DFT results

crystal	case	theory	remark	initial-state oxygen 1s core-electron binding energy minus its mean value in the film without defects [eV]	O 1s binding energy shift in the initial-state approximation, relative to the same atom without the defect [eV]
low-density a-InGaZnO4 (ρ = 5.53 g/cm³)	O atom (bonded to 2 Ga and 1 Zn; 2.66 Å from the defect) at an O vacancy (charge 0; the missing O was bonded to 2 Ga and 2 Zn; nearest metals Ga at 1.2 Å, Zn at 1.8 Å, Zn at 1.9 Å, Ga at 2.6 Å and Ga at 2.9 Å)	r2SCAN meta-GGA	not checked against measurements; a learned potential made the glass; with the core hole its sign may differ	0.51	0.26